Simulation summary

| compound | case | functional | remark | segregation energy from a substitutional site in bulk RhAl (negative if bound) [eV] |
|---|---|---|---|---|
| substitutional Cl at the Al site of the Σ5 (310)[001] symmetric tilt grain boundary in CsCl-type RhAl | substitutional at an Al site 0.7 Å from the GB plane, one solute per 0.84 nm² | r²SCAN | not checked against measurements; the solute relaxes over 1 Å off that site | -2.34 |